NbAu$_3$ (#194), constrained to the NbPd$_3$ lattice | DFT (PBEsol) | electronic DOS in a window of about ±0.2 eV centered on the Fermi energy 1.056 states/eV per atom
BaIr2P2 (I4/mmm) | MS2 | electronic DOS in a window of about ±0.2 eV centered on the Fermi energy 0.517 states/eV per atom
Ba$_2$NbS$_2$Se$_2$ (#139) | PET-OMat-S (machine-learned potential) | bulk modulus 53 GPa
VIrCo (P63/mmc), +1.5% biaxial strain in the (0001) plane, other dimensions held | DFT-LDA | electronic DOS in a window of about ±0.2 eV centered on the Fermi energy 0.718 states/eV per atom | strain energy E$_s$ 12.24 meV atom⁻¹ | average in-plane normal stress (+ tensile, − compressive) 11.09 GPa